Calculated properties

Q: What does r2SCAN meta-GGA give for the (021) surface of Be15MoO16 (space group Cm)?
A: The γ_surf is 0.93 J m-2.

Q: What does the study of a defect (r2SCAN+rVV10, against HSE06's band edges) give for H at an interstitial site in ordered In0.875Ga0.125P (space group F-43m, cubic)?
A: The E_form (mid-gap Fermi level, growth conditions favoring the defect) is 1.53 eV.

Q: What does r2SCAN meta-GGA give for the titanium zinc silicide Ti2ZnSi4 (space group Cmcm, orthorhombic)?
A: The net magnetization is 0.00 Bohr magnetons per atom.

Task: estimate the r2SCAN+rVV10 result for a (10-13)-oriented surface of W-Os compound WOs3 (space group P63/mmc, hexagonal).
Answer: γ_surf 3.84 J m-2